compound & space group & system & theory & remark & result \\
\hline
monoclinic ZrO2 & - & substitutional chlorine impurity at the oxygen site next to a substitutional nitrogen impurity at the oxygen site, charge +1, spin 1/2, on the O site with 3 Zr at a mean 2.09 Å and the O site with 3 Zr at a mean 2.09 Å, about C1 symmetry, nucleus: Zr with 5 O at 2.04 to 2.24 Å, 1 N at 2.16 Å and 1 Cl at 2.63 Å, 2.16 Å from the atom with the most spin & r²SCAN on HSE06 geometries & this charge is never the stable one; the sign means little, as η is near 1 & e²qQ/h (⁹¹Zr) -36.3 MHz \\
HfZrO4 & Pc, monoclinic & substitutional gallium impurity at the hafnium site next to a substitutional nitrogen impurity at the oxygen site, polar orthorhombic phase, Hf and Zr in alternate (001) planes, charge -1, spin 1/2, on the O site with 2 Hf and 1 Zr at a mean 2.11 Å, about C1 symmetry, nucleus: Zr with 6 O at 2.02 to 2.31 Å and 1 N at 2.25 Å, 2.25 Å from the atom with the most spin & r²SCAN on HSE06 geometries & this charge is never the stable one & e²qQ/h (⁹¹Zr) 23.8 MHz; spin density integrated over the atom's Voronoi cell -0.007 electrons \\